Computed values

formula, symmetry, functional, remark, result
monoclinic Sc2ON, "C2/c, #15", r2SCAN, -, elastic constant (C44) 140 GPa; elastic constant (C55) 139 GPa; elastic constant (C66) 161 GPa; elastic constant (C15) -2.8 GPa; elastic constant (C25) 0.4 GPa; elastic constant (C35) -3.1 GPa
tetragonal Sr2OTe, "P4/nmm, #129", r²SCAN+rVV10, -, elastic constant (C11) 77.4 GPa; elastic constant (C12) 66.2 GPa; elastic constant (C13) 16.3 GPa; elastic constant (C33) 96.4 GPa; elastic constant (C44) 17.4 GPa; elastic constant (C66) 51.8 GPa
CaAgVO4, Pnma, r2SCAN, -, elastic constant (C11) 93.2 GPa; elastic constant (C12) 18.4 GPa; elastic constant (C13) 49.3 GPa; elastic constant (C22) 115 GPa; elastic constant (C23) 34.4 GPa; elastic constant (C33) 142 GPa
PtAuF6, P-1, r2SCAN, -, elastic constant (C24) -7.1 GPa; elastic constant (C25) -4.3 GPa; elastic constant (C26) -11.9 GPa; elastic constant (C34) 7.5 GPa; elastic constant (C35) -8.5 GPa; elastic constant (C36) -5.1 GPa
tetragonal YBiO4, "I41/a, #88", r2SCAN, elastically unstable, elastic constant (C11) 256 GPa; elastic constant (C12) 117 GPa; elastic constant (C13) 67.7 GPa; elastic constant (C33) 211 GPa; elastic constant (C44) 28.8 GPa; elastic constant (C66) 2.9 GPa
orthorhombic Mg2HfIr3, "Cmmm, #65", r2SCAN, -, elastic constant (C44) 106 GPa; elastic constant (C55) 104 GPa; elastic constant (C66) 75.2 GPa
Ca2Au, Pnma, r2SCAN, -, elastic constant (C44) 15.2 GPa; elastic constant (C55) 11.8 GPa; elastic constant (C66) 19.5 GPa
hexagonal La2OSeF2, "P63/m, #176", r2SCAN, -, elastic constant (C11) 123 GPa; elastic constant (C12) 52.1 GPa; elastic constant (C13) 54.2 GPa; elastic constant (C33) 171 GPa; elastic constant (C44) 43.0 GPa
triclinic C11H20N2O3, "P1, #1", r²SCAN+rVV10, -, elastic constant (C11) 21.4 GPa; elastic constant (C12) 13.7 GPa; elastic constant (C13) 8.0 GPa; elastic constant (C22) 38.3 GPa; elastic constant (C23) 10.0 GPa; elastic constant (C33) 17.8 GPa
CuSn(SO4)2, P-1, r2SCAN, -, elastic constant (C44) 27.2 GPa; elastic constant (C55) 34.6 GPa; elastic constant (C66) 34.0 GPa; elastic constant (C14) 12.3 GPa; elastic constant (C15) 2.8 GPa; elastic constant (C16) 8.5 GPa
monoclinic C6H9ClN2O6S, "P21, #4", r²SCAN+rVV10, -, elastic constant (C46) 0.3 GPa
monoclinic Sc2WMn3, "C2/m, #12", r2SCAN, -, elastic constant (C44) 56.8 GPa; elastic constant (C55) 49.8 GPa; elastic constant (C66) 45.7 GPa; elastic constant (C15) -5.6 GPa; elastic constant (C25) -0.2 GPa; elastic constant (C35) 8.9 GPa
Sc3RuIr2Ge3, Amm2, r2SCAN, -, elastic constant (C44) 99.5 GPa; elastic constant (C55) 100 GPa; elastic constant (C66) 99.4 GPa
C22H18O6, C2, r²SCAN+rVV10, -, elastic constant (C46) -0.7 GPa
tetragonal Mg2InSn2, "P4/mbm, #127", r2SCAN, -, elastic constant (C11) 53.8 GPa; elastic constant (C12) 50.8 GPa; elastic constant (C13) 26.1 GPa; elastic constant (C33) 108 GPa; elastic constant (C44) 11.1 GPa; elastic constant (C66) 20.0 GPa
Ca3Mg2Cu4, C2/m, r2SCAN, -, elastic constant (C46) -0.6 GPa
tetragonal Si2BP, "I-42d, #122", r2SCAN, -, elastic constant (C11) 235 GPa; elastic constant (C12) 71.5 GPa; elastic constant (C13) 70.9 GPa; elastic constant (C33) 233 GPa; elastic constant (C44) 125 GPa; elastic constant (C66) 126 GPa
monoclinic Sr6Sb2AsP, "P21/c, #14", r²SCAN+rVV10, -, elastic constant (C11) 50.5 GPa; elastic constant (C12) 28.4 GPa; elastic constant (C13) 21.5 GPa; elastic constant (C22) 67.4 GPa; elastic constant (C23) 22.6 GPa; elastic constant (C33) 53.0 GPa
Ca6Au5Ge, Cmmm, r2SCAN, -, elastic constant (C11) 91.2 GPa; elastic constant (C12) 34.5 GPa; elastic constant (C13) 37.5 GPa; elastic constant (C22) 89.6 GPa; elastic constant (C23) 39.0 GPa; elastic constant (C33) 91.4 GPa
Ge2AsTe4, C2/m, r²SCAN+rVV10, -, elastic constant (C44) 22.0 GPa; elastic constant (C55) 26.9 GPa; elastic constant (C66) 19.9 GPa; elastic constant (C15) 2.5 GPa; elastic constant (C25) -0.8 GPa; elastic constant (C35) 9.8 GPa
orthorhombic KGaSb4, "Pnma, #62", r²SCAN+rVV10, -, elastic constant (C44) 19.6 GPa; elastic constant (C55) 16.9 GPa; elastic constant (C66) 21.0 GPa
BaBr2·2H2O, C2/c, r2SCAN, -, elastic constant (C44) 15.0 GPa; elastic constant (C55) 15.6 GPa; elastic constant (C66) 15.7 GPa; elastic constant (C15) 8.3 GPa; elastic constant (C25) 2.0 GPa; elastic constant (C35) -6.7 GPa
trigonal ZrPd3In2, "P-3m1, #164", r2SCAN, -, elastic constant (C11) 205 GPa; elastic constant (C12) 120 GPa; elastic constant (C13) 104 GPa; elastic constant (C33) 221 GPa; elastic constant (C44) 30.5 GPa; elastic constant (C14) 20.0 GPa
monoclinic CuScS2, "C2/m, #12", r2SCAN, -, elastic constant (C11) 151 GPa; elastic constant (C12) 63.8 GPa; elastic constant (C13) 44.5 GPa; elastic constant (C22) 164 GPa; elastic constant (C23) 30.0 GPa; elastic constant (C33) 116 GPa
orthorhombic Sr2ZnAs2, "Ibam, #72", r²SCAN+rVV10, -, elastic constant (C11) 84.1 GPa; elastic constant (C12) 36.4 GPa; elastic constant (C13) 32.1 GPa; elastic constant (C22) 98.0 GPa; elastic constant (C23) 23.4 GPa; elastic constant (C33) 91.6 GPa
orthorhombic Tb6Co2Ga, "Immm, #71", r2SCAN, -, elastic constant (C11) 100 GPa; elastic constant (C12) 33.9 GPa; elastic constant (C13) 38.3 GPa; elastic constant (C22) 90.3 GPa; elastic constant (C23) 33.9 GPa; elastic constant (C33) 93.6 GPa
tetragonal La6AuIn, "I4/mmm, #139", r2SCAN, -, elastic constant (C11) 63.4 GPa; elastic constant (C12) 25.1 GPa; elastic constant (C13) 31.1 GPa; elastic constant (C33) 49.3 GPa; elastic constant (C44) 19.8 GPa; elastic constant (C66) 15.2 GPa
VTe5, Cmcm, r²SCAN+rVV10, -, elastic constant (C44) 0.4 GPa; elastic constant (C55) 32.4 GPa; elastic constant (C66) 6.9 GPa
monoclinic TiNbS4, "P2/m, #10", r²SCAN+rVV10, -, elastic constant (C44) 6.0 GPa; elastic constant (C55) 5.2 GPa; elastic constant (C66) 63.7 GPa; elastic constant (C15) 0.8 GPa; elastic constant (C25) -0.7 GPa; elastic constant (C35) 0.1 GPa
orthorhombic Mg14ZnFeO16, "Pmmm, #47", r²SCAN+U, -, elastic constant (C11) 311 GPa; elastic constant (C12) 102 GPa; elastic constant (C13) 103 GPa; elastic constant (C22) 302 GPa; elastic constant (C23) 99.0 GPa; elastic constant (C33) 300 GPa
monoclinic Zr3NbBi, "C2/m, #12", r2SCAN, -, elastic constant (C44) 55.0 GPa; elastic constant (C55) 41.9 GPa; elastic constant (C66) 47.9 GPa; elastic constant (C15) -0.6 GPa; elastic constant (C25) 2.5 GPa; elastic constant (C35) 9.7 GPa
Y3PtGe3, C2/m, r2SCAN, -, elastic constant (C46) 8.1 GPa